Simulation summary

According to DFT-r2SCAN, arsenic substituted for silicon at the coincidence interface between silicon-terminated CoSi2(111) and beta-Si3N4(0001) (substitutional solute on the Si sublattice at 2.3 Å from the interfacial plane, 0.49 nm² per solute, 4:1 supercell matching, rotation 0°, in-plane strain in Si3N4 of -1.2% and -1.2%) (remark: not checked against measurements; an idealized interface, with no sites tried inside the Si3N4) has an energy of the segregated solute minus that of the solute on a substitutional site in bulk CoSi2 of 0.12 eV.
According to DFT-r2SCAN, the Sb_Si substitution at the CSL Σ5 (310)[001] symmetric tilt boundary in CaF2-structured CoSi2 (solute on the Si site 0.2 Å away from the interface plane, boundary area of 0.89 nm² per solute atom) (remark: not checked against measurements) has an energy of the segregated solute minus that of the solute on a substitutional site in bulk CoSi2 of -0.67 eV.
According to DFT-r2SCAN, C substituting for Si at the coincidence interface of Si-terminated CoSi2(111) with N-terminated WC-type TaN(0001) (one solute atom per 0.86 nm², matched at 7:12 surface cells, rotated by 10.9°, TaN strained by -2.2% and -2.2%) (remark: not checked against measurements; an idealized interface, with no sites tried inside the TaN; a lower structure may exist; the clean interface may be only metastable) has a lowest segregation energy, referenced to a substitutional site in bulk CoSi2 (negative values favour segregation) of -1.17 eV.
At the DFT-r2SCAN level, Al substituting for Co at the coincidence interface of Si-terminated CoSi2(111) with Ru(0001) (0.86 nm² of interface per solute atom, supercell with 7:13 surface cells, rotation angle 5.2°, in-plane strains in Ru of 2% and 2%) (remark: not checked against measurements; an idealized interface, with no sites tried inside the Ru) shows a lowest segregation energy, referenced to a substitutional site in bulk CoSi2 (negative values favour segregation) of -1.86 eV.